{"compound": "Pd2 S1 Se3", "space_group": "No. 4", "system": "I-for-S substitution, 1 out of 4", "method": "LDA", "density of states within about 0.4 eV of the Fermi level [states/eV per atom]": 0.370}
{"compound": "Ge3 O8 Sn1", "space_group": "No. 65", "system": "neutral O vacancy (site 2 of 3), relative to the pure elements, supercell of 24 atoms", "method": "MACE-MPA-0 (machine-learned potential)", "formation energy [eV]": 4.20}
{"compound": "rutile-type ZrO2", "space_group": "P42/mnm", "system": "(001) surface, 6.5 Å film", "method": "HSE06@PBE", "electron affinity [eV]": 1.77, "expt.": "ZrO2 (phase not stated): electron affinity = 2.5 eV"}
{"compound": "C1 Cr1 Mo1 N1(11-20) slab", "space_group": "No. 156", "system": "4.2-Å-thick slab", "method": "GGA-PBE", "remark": "doubtful", "work function [eV]": 4.34}
{"compound": "Ag1 Al2 Co1(110) slab", "space_group": "No. 123", "system": "8.1-Å-thick slab", "method": "LDA", "remark": "doubtful: it includes the strain energy of another functional's geometry", "surface energy [J/m²]": 1.81}
{"compound": "Cd1 Hg1 S1 Te1", "space_group": "No. 156", "system": "vanadium-for-Cd substitution, with 25% vanadium and +0.8% equibiaxial strain parallel to (0001) in the ordered crystal's frame", "method": "GGA-PBEsol", "lattice constant a [Å]": 4.408, "lattice constant c [Å]": 7.043, "mean distance from the doped site to its 4 nearest neighbours [Å]": 2.546, "change in volume per atom [%]": -1.250}
{"compound": "Ga6 In6 S6 Se1 Te5", "space_group": "No. 157", "method": "PBE+D3(BJ)", "density [g/cm³]": 5.062, "mean distance to the nearest neighbour [Å]": 2.585, "lattice constant a [Å]": 6.804, "lattice constant c [Å]": 16.50, "mean distance from Se to its 3 nearest neighbours [Å]": 2.615, "mean distance from Te to its 3 nearest neighbours [Å]": 2.790}
{"compound": "Al12 Mo1", "space_group": "No. 204", "method": "RPBE", "density of states within about 0.4 eV of the Fermi level [states/eV per atom]": 0.335}
{"compound": "AuCu3Sn4", "space_group": "C2/m", "system": "(010) surface, 4.3 Å film", "method": "GGA-PBE", "mean distance to the nearest neighbour [Å]": 2.592, "distance between the film's outermost nuclei [Å]": 2.885, "shortest distance between two atoms [Å]": 2.576}
{"compound": "Ag2 Al1 Ga1 S4", "space_group": "No. 82", "system": "Co-for-Ga substitution, 1 out of 5", "method": "PBEsol0", "remark": "doubtful", "calculated widest gap near the Fermi level [eV]": 1.598}
{"compound": "InGaSe2", "space_group": "P63mc", "method": "LDA", "remark": "doubtful: the gap is so narrow that the bands may be inverted", "mean electron effective mass [electron masses]": 0.06}
{"compound": "In1 S1", "space_group": "No. 194", "system": "nanosheet, 2 ML", "method": "HSE06@PBE", "electron affinity [eV]": 4.45}
{"compound": "Hf1 O8 Ti2 Zr1", "space_group": "No. 6", "method": "MACE-MPA-0 (machine-learned potential)", "remark": "doubtful", "bulk modulus [GPa]": 111}
{"compound": "Br5 I3 Mg4", "system": "S-for-I substitution (site 2 of 3) in a sheet, 16.7% S substitution", "method": "LDA", "calculated widest gap near the Fermi level [eV]": 3.543, "calculated gap between filled and empty levels [eV]": 0.349}
{"compound": "Ga1 P1", "system": "neutral native Ga interstitial, supercell size: 32 atoms, chemical potential limit: P-rich", "method": "r²SCAN", "remark": "doubtful: it includes the strain energy of another functional's geometry", "formation energy [eV]": 5.22}
{"compound": "Al1 As1 In3 P3", "space_group": "No. 38", "method": "GGA-PBEsol", "density [g/cm³]": 4.544, "mean distance to the nearest neighbour [Å]": 2.483, "lattice constant a [Å]": 4.116, "lattice constant b [Å]": 8.232, "lattice constant c [Å]": 11.63, "mean distance from In to its 4 nearest neighbours [Å]": 2.553}
{"compound": "Ge1 N8 Si5", "space_group": "No. 82", "system": "neutral Si vacancy (site 2 of 2), relative to the pure elements, supercell of 28 atoms", "method": "LDA", "remark": "doubtful: it includes the strain energy of another functional's geometry", "formation energy [eV]": 11.31}
{"compound": "YScSi2O7", "space_group": "C2", "method": "GGA-PBEsol", "density [g/cm³]": 3.759, "mean distance to the nearest neighbour [Å]": 1.731, "lattice constant a [Å]": 6.689, "lattice constant b [Å]": 8.675, "lattice constant c [Å]": 4.695, "β of the conventional cell [°]": 101.6}
{"compound": "Ir1 O4 Sn1", "space_group": "No. 65", "method": "GGA-PBE", "net magnetic moment [μB per atom]": 0.09}
{"compound": "Cl1 P1 Pb1 Ta1", "space_group": "No. 156", "system": "nanosheet, 1 layer thick", "method": "LDA", "remark": "doubtful", "work function [eV]": 4.16}
{"compound": "Ta3Mo", "space_group": "Fm-3m", "method": "PET-OMAD-S (machine-learned potential)", "energy of mixing from Mo and Ta in the Im-3m structure [meV/atom]": -63.88}
{"compound": "Al1 Cu6 Ir1", "space_group": "No. 123", "method": "GGA-PBE", "density of states within about 0.4 eV of the Fermi level [states/eV per atom]": 0.358}
{"compound": "S1 Se2 Sn2 Te1", "space_group": "No. 6", "system": "nanosheet, 1 layer thick", "method": "r²SCAN+D3(BJ)", "formation energy [eV per atom]": -0.30}
{"compound": "MgGeO3", "space_group": "C2/m", "system": "(100) surface, 11.6 Å film", "method": "r²SCAN", "electron affinity [eV]": 4.89}